Simulation summary

With PBE, we obtain for the CoAuGeSi(1 0 0) surface (Pmn21, No. 31) (3.6 Å film) a work function of 4.55 eV.
With PBE, we obtain for a (111) film of YIn3 (about 10 Å thick, with Mg for the outermost In) a work function of 3.54 eV.
With PBE, we obtain for the AgCoAl(1 0 0) surface (I4mm, No. 107) (7.2 Å film) a work function of 3.96 eV.
Calculations on a (111) film of Sn (about 8 Å thick, with Sb for the outermost Sn) with LDA yield a work function of 4.80 eV.